Calculated properties

Q: What does r2SCAN+rVV10 give for Ca-doped polar orthorhombic Hf₀.₂₅Zr₀.₇₅O₂ (Pca2₁) with Ca on 3.12% of cation sites and charge-compensating vacancies on 1.56% of O sites (cell and ions relaxed to zero stress, single Zr₂₄Hf₇CaO₆₃ SQS cell)?
A: The mean polar displacement of the anions from their fluorite sites is 0.275 Å.